We ran OFR2 on TiIrPt [P63/mmc] (remark: doubtful: it includes the strain energy of another functional's geometry) and found that its formation energy per atom is -0.80 eV per atom.
When Ga2Na2OSe3 [C2] is calculated with GGA-PBEsol, the lowest optical phonon frequency at Γ (imaginary shown as negative) is 60.21 cm-1, the relative permittivity εr (electronic contribution, averaged over directions) is 5.332 and the long-wavelength refractive index n∞ averaged over polarisation directions is 2.309.
We ran r²SCAN on Al2PtNi [P4/mmm] (under uniaxial strain of +1.6% in the [001] direction) and found that its cell volume per atom is 13.2 Å^3/atom.
We ran MACE-MPA-0 (machine-learned potential) on Mg2SeTe [I-42d] ((001) biaxial strain, ε = +1.2%) and found that its elastic strain energy is 1.102 meV per atom and its direction-averaged in-plane stress σip (positive for tension) is 0.479 GPa.